DFT results

When Ba2BiTaO6 (space group R-3) (+1.6% biaxial strain in the (0001) plane) is calculated with r²SCAN, the cell volume per atom is 16 Å³/atom.
We ran r²SCAN on HfZrS₂Se₂ (space group C2) (C2 ordering, 50% unlike pairs) and found that its mass density is 4.221 g/cc, its avg. NN distance r_NN is 2.440 angstrom, its unit-cell edge length a is 8.454 angstrom, its b-axis length is 10.81 angstrom, its length of lattice vector c is 8.465 angstrom and its conventional-cell β is 90.08 degrees.
When a 2D sheet of V₂GeO₂ is calculated with GGA-PBEsol, the DOS within ~0.2 eV of E_F is 0.866 states/eV per atom, the spin polarization P close to the Fermi level is 51.08 % and the maximum local spin moment is 0.934 Bohr magnetons.
We ran SevenNet-0+D3(BJ) (machine-learned potential) on HgZn₂O₃ (space group R3) and found that its wavenumber of the lowest-lying optical phonon at the Brillouin zone centre (negative if imaginary) is 38.93 cm-1.